First-principles data

Calculations on CaPb3Ge2O8 in C2 with r²SCAN+SOC yield a mean electron mass of 1.25 m_e.

Calculations on C<sub>6</sub>H<sub>6</sub>BFO<sub>2</sub> in No. 14 (under biaxial strain of +2% in the (010) plane) with r²SCAN (remark: doubtful) yield a mean electron mass of 3.15 m_e.

With r²SCAN, we obtain for 15R-ZnS (shear strain of +0.75% between the [1-100] and [11-20] directions) a mean electron mass of 0.20 m_e. Measurements on unstrained ZnS (phase not stated) find an electron mass of 0.27 m_e.

Calculations on KBiHfTiO<sub>6</sub> in No. 216 with DFT-LDA yield a mean electron mass of 0.27 m_e.

With r²SCAN, we obtain for Cd<sub>3</sub>GeS<sub>3</sub>Te in No. 38 a mean electron mass of 0.36 m_e.

With GGA-PBEsol, we obtain for MnAs<sub>2</sub>O<sub>6</sub> in No. 162 a mean electron mass of 0.32 m_e.

Calculations on Sr<sub>4</sub>Zr<sub>4</sub>O<sub>11</sub> in No. 38 with r²SCAN yield a mean electron mass of 0.65 m_e.

With GGA-PBEsol, we obtain for Na2PtO3 in C2/m a mean electron mass of 1.18 m_e.

With r²SCAN, we obtain for Cs<sub>3</sub>ScF<sub>6</sub> in No. 225 a mean electron mass of 0.47 m_e.

With WC, we obtain for Li2AgF3 in P-3m1 a mean electron mass of 1.01 m_e.

With r²SCAN+D3(BJ), we obtain for Si6H16O4P2 in P-1 (remark: doubtful) a mean electron mass of 0.70 m_e.

With HSE, we obtain for SrAg<sub>2</sub>S<sub>2</sub> in No. 15 a mean electron mass of 0.28 m_e.

Calculations on SnF<sub>4</sub> in No. 15 with rVV10 yield a mean electron mass of 0.48 m_e.

Calculations on As1 C1 F5 N2 O1 Se2 in P2_1/c, monoclinic (on the lattice of CAsF5N2OS2) with r²SCAN+rVV10 yield a mean electron mass of 3.37 m_e.

With r²SCAN, we obtain for Ba<sub>4</sub>Sn<sub>2</sub>SO<sub>7</sub> in No. 12 a mean electron mass of 0.46 m_e.

Calculations on PbZrO<sub>3</sub> in No. 148 (+1% uniaxial deformation along [0001]) with GGA-PBEsol (remark: doubtful: it relaxed to a cell whose proportions differ from the given one's by over 8%) yield a mean electron mass of 0.96 m_e.

With DFT-LDA, we obtain for C<sub>3</sub>H<sub>9</sub>ClSi in No. 11 (at a pressure of 8 GPa) a mean electron mass of 1.12 m_e.

Calculations on Ba<sub>2</sub>AgSbO<sub>6</sub> in No. 87 (uniaxial [001] strain of +2.4%, laterally clamped) with revTPSS yield a mean electron mass of 2.13 m_e.

With GGA-PBEsol, we obtain for InGa2Al3As6 in P3m1 a mean electron mass of 0.07 m_e.

Calculations on CaAu2SiS4 in I222 with r²SCAN yield a mean electron mass of 0.29 m_e.

With mTASK, we obtain for NaAlSe<sub>2</sub> in No. 164 a mean electron mass of 0.43 m_e.

With HSE, we obtain for GeH<sub>2</sub>I<sub>2</sub> in No. 12 a mean electron mass of 0.33 m_e.

With r²SCAN, we obtain for Ga<sub>4</sub>Al<sub>3</sub>InAs<sub>6</sub>Sb<sub>2</sub> in No. 8 (+2.4% uniaxial deformation along [100]) a mean electron mass of 0.07 m_e.

With HSE06+D3, we obtain for C<sub>2</sub>N<sub>4</sub>O<sub>4</sub>Se<sub>3</sub> in No. 15 (constrained to the C<sub>2</sub>N<sub>4</sub>O<sub>4</sub>S<sub>3</sub> lattice) a mean electron mass of 2.16 m_e.

Calculations on Ti<sub>2</sub>Pd<sub>2</sub>GaSb in No. 40 (at a pressure of 2.5 GPa) with r²SCAN (remark: doubtful) yield a mean electron mass of 1.11 m_e.

With r²SCAN, we obtain for LaAuSe<sub>2</sub> in No. 7 a mean electron mass of 0.60 m_e.

With GGA-PBEsol, we obtain for Sr3Ga2As4 in C2/c (+0.8% biaxial strain in the (100) plane) a mean electron mass of 0.30 m_e.

Calculations on Ga<sub>2</sub>Al<sub>4</sub>Sb<sub>5</sub>As in No. 8 with DFT-LDA yield a mean electron mass of 0.06 m_e.

With HSE06+D3, we obtain for CIN in No. 59 a mean electron mass of 1.17 m_e.

With GGA-PBEsol, we obtain for Be<sub>3</sub>CdHg<sub>3</sub>S<sub>7</sub> in No. 160 (-0.5% uniaxial deformation along [0001]) a mean electron mass of 0.10 m_e.

Calculations on LuAgS<sub>2</sub> in No. 109 (at a pressure of 6 GPa) with mBEEF (remark: doubtful: the result may have an error that comes from the set-up or the analysis) yield a mean electron mass of 0.40 m_e.

With GGA-PBEsol, we obtain for Na<sub>2</sub>ZrSeO<sub>6</sub> in No. 148 a mean electron mass of 0.52 m_e.